Computed values

Compound; Space group; Case; Functional; Remark; Result; experimental value
YGeBi; Cmcm; neutral Bi vacancy, 30-atom cell, from the pure elements; PET-OMAD-S (machine-learned potential); -; formation energy -0.20 eV; -
LaInOSe2; P4/nmm; (100) surface, 6.1 Å film; HSE06; -; "mean nearest-neighbour distance 2.438 Å; geometric slab thickness excluding atomic radii 4.566 Å; shortest interatomic distance 2.236 Å"; -
Ba₂Ti₅O₉; P4/mmm; neutral interstitial H atom, pure-element reservoirs, 32-atom supercell; PBEsol; -; formation energy -0.93 eV; -
(001) BaZnSe₂ surface; Pnma; 7.6 Å thick; HSE06; -; surface formation energy 0.50 J m-2; -
MgO; Fm-3m; Hf substituting for Mg, 1 in 27; r2SCAN; -; energy of substitution 5.00 eV; -
(100) RbNa₂Bi surface; Pmmn; 10.9 Å thick; PBEsol; -; ionization energy 3.23 eV; -
CoTi2Si2; P4/mbm; -; HSEsol; -; electronic DOS in a window of about ±0.2 eV centered on the Fermi energy 0.297 states/eV per atom; -
(112̄0) Ti₄InSbN₂ surface; P6̄m2; 6.3 Å thick; r2SCAN; -; surface formation energy 1.50 J m-2; -
ordered PbSe₀.₂₅Te₀.₇₅; Pmmm; neutral interstitial O atom, 32-atom simulation cell; r2SCAN; -; "theoretical largest Eg near the Fermi energy 0.694 eV; theoretical occupied-unoccupied gap 0.694 eV"; -
Cd3HgTe4; P-4m2; Se substituting for Te (next to 2 Cd and 2 Hg), 25% Se; r2SCAN; -; "theoretical largest Eg near the Fermi energy 0.590 eV; theoretical occupied-unoccupied gap 0.590 eV"; Cd0.75Hg0.25Te (alloy, F-43m): optical gap 1.03 eV (film, electrodeposited, annealed at 300 C, optical absorption)
BaTi₄O₆; P4/mmm; -; MGGAC; -; electronic DOS in a window of about ±0.4 eV centered on the Fermi energy 0.418 states/eV per atom; -
(112̄0) SrCuGe surface; P6̄m2; 12.5 Å thick; r2SCAN; doubtful; electronic DOS in a window of about ±0.2 eV centered on the Fermi energy 0.494 states/eV per atom; -
GaBr₂; -; thin (001)-oriented layer, thickness of about 10 Å, with substitution of the outermost Br by I; r²SCAN+rVV10; -; CBM depth below vacuum 3.59 eV; -
ScInAl₂N₄; P3m1; neutral interstitial Li atom, 32-atom simulation cell; HSEsol; doubtful; "net spin magnetization integrated over the cell 0.500 μ_B; highest spin magnetic moment among all atomic sites 0.044 μ_B"; -
(100) B19 NbPt surface; -; 9.2 Å thick; GAM; doubtful: it includes the strain energy of another functional's geometry; surface formation energy 2.27 J m-2; -
Ti₂Pd₂Au₂InAl; P4̄m2; -; vdW-DF3-opt1; -; electronic DOS in a window of about ±0.4 eV centered on the Fermi energy 0.610 states/eV per atom; -
Pt4Pd5Zn; Pmmm; (110) surface, 9.0 Å film; r2SCAN; -; electronic DOS in a window of about ±0.2 eV centered on the Fermi energy 1.431 states/eV per atom; -
Hf₃Zr₃AlBi₂; P6̄2m; neutral Zr-on-Bi antisite, pure-element reservoirs, 27-atom supercell; BEEF-vdW; -; formation energy 2.61 eV; -
BaMgBiF; P4/nmm; Fe substitutional on Mg, 1-in-8 replacement; SCAN+rVV10; -; "net spin magnetization integrated over the cell 4 μ_B; highest spin magnetic moment among all atomic sites 3.317 μ_B"; -
MnPt₂Al; -; thin (110)-oriented layer, thickness of about 12 Å, with substitution of the outermost Al by In; HSE06; -; theoretical bandgap 0.00 eV; -
NiSn; -; thin (112̄0)-oriented layer, thickness of about 14 Å, with substitution of the outermost Sn by Al; LDA; doubtful; electronic DOS in a window of about ±0.2 eV centered on the Fermi energy 0.471 states/eV per atom; -
Ti4IrRh; P4/mmm; (101) surface, 8.7 Å film; PET-OMAD-S (machine-learned potential); -; surface formation energy 2.36 J m-2; -
(101̄0) Fe₆Ge₂P surface; P6̄2m; 5.5 Å thick; r2SCAN; -; "mean nearest-neighbour distance 2.348 Å; geometric slab thickness excluding atomic radii 4.135 Å; shortest interatomic distance 2.203 Å"; -
(110) MgHf₂Zr surface; P4mm; 6.6 Å thick; HSE06; -; vacuum work function 3.67 eV; -
6H-ZnS; -; neutral Zn vacancy (site 1 of 3), 36-atom simulation cell; PBEsol; doubtful; "net spin magnetization integrated over the cell 0.230 μ_B; highest spin magnetic moment among all atomic sites 0.032 μ_B"; -
(100) LaFeSi₂ surface; Cmcm; 8.2 Å thick; PBEsol; -; surface formation energy 1.75 J m-2; -
MgVO₃; Cmcm; -; r²SCAN-L; -; theoretical bandgap 1.54 eV; -
RhSi₂; C2/m; Co substitutional on Rh (site 2 of 2), 1-in-12 replacement; HSE06; -; energy of substitution 1.21 eV; -
ZrVS₂Se₂; P2/m; free-standing 2D crystal, 2 monolayers; r²SCAN+D3(BJ); -; "electronic DOS in a window of about ±0.2 eV centered on the Fermi energy 0.298 states/eV per atom; DOS spin polarization near EF 76.48 %; highest spin magnetic moment among all atomic sites 1.326 μ_B"; -
BaYSe₂F; P4/mmm; In substitutional on Y, 1-in-8 replacement; DD-RSH-CAM; -; "theoretical largest Eg near the Fermi energy 2.893 eV; theoretical occupied-unoccupied gap 2.893 eV"; -
TaRh; P4/nmm; neutral Ta vacancy, 32-atom simulation cell; PBEsol; -; electronic DOS in a window of about ±0.4 eV centered on the Fermi energy 0.851 states/eV per atom; -
MnRuFeAl; R3m; neutral Fe vacancy, 32-atom simulation cell; SCAN+rVV10; doubtful; "electronic DOS in a window of about ±0.4 eV centered on the Fermi energy 0.618 states/eV per atom; DOS spin polarization near EF -5.42 %; net spin magnetization integrated over the cell 1.151 μ_B; highest spin magnetic moment among all atomic sites 3.062 μ_B"; -